compound, symmetry, system, theory, remark, result
B4BaS7, "Pmn21, orthorhombic", -, r2SCAN, -, crystallographic density Dx 3.35 g/cm³; ΔE vs. competing phases 15 meV per atom; cohesive energy per atom 4.82 eV/atom
pyrochlore lutetium stannate, -, -, HSE06, -, calculated minimum direct band gap 4.40 eV
NiRh14, "P42/mnm, tetragonal", "double counting: fixed, kelvin: 600", "r²SCAN+DMFT at 600 K with a fixed double counting, paramagnetic", -, paramagnetic DMFT band gap 0.0 eV; DMFT quasiparticle mass enhancement m*/mb 1.33
AlTi4 (103), "Imma, orthorhombic", -, PBEsol, -, work function Φ 3.85 eV
Hf6Nb30C36O, Cm, no spin, r2SCAN, -, crystallographic density Dx 8.57 g/cm³; cohesive energy per atom 7.66 eV/atom; N(EF) 0.315 per eV per atom
Al13Fe2 (023), "P-1, triclinic", -, r2SCAN, -, surface energy γ 0.98 J m⁻²
AsCa2NZn, "P4/mmm, tetragonal", -, r²SCAN+rVV10, -, E_form -0.99 eV/atom
MgZn3O4, Pmn21, -, r2SCAN, -, crystallographic density Dx 4.99 g/cm³; ΔE vs. competing phases 25 meV per atom; cohesive energy per atom 4.11 eV/atom
L12 Rh3Ti, -, -, r2SCAN, -, average energy of a set of vacancies 2.50 eV
Rh2NbIn, Fm-3m, -, r²SCAN+rVV10, -, crystallographic density Dx 10.66 g/cm³; ΔE vs. competing phases 84 meV per atom; cohesive energy per atom 5.72 eV/atom; N(EF) 0.92 per eV per atom
ClF2Ho, "Pnma, orthorhombic", -, r²SCAN+rVV10, 4f moments left out, total magnetic moment per atom 0.00 Bohr magnetons per atom
C2InZr4, "Cmcm, orthorhombic", -, r2SCAN, -, bulk modulus B 151 GPa
BiSb3Te3, "R-3m, rhombohedral", -, r²SCAN+D4, -, crystallographic density Dx 6.84 g/cm³; ΔE vs. competing phases 8 meV per atom; N(EF) 0.03 per eV per atom
C2NY6 (10-1), "C2/m, monoclinic", -, r²SCAN+D4, -, surface energy γ 1.32 J m⁻²
LiNi2Sn (110), "Fm-3m, cubic", non-spin-polarized, r2SCAN, -, work function Φ 4.16 eV
As16Be7Sn8Tl, "I-4, tetragonal", -, r2SCAN, -, average volume per atom 23.2 Å³ per atom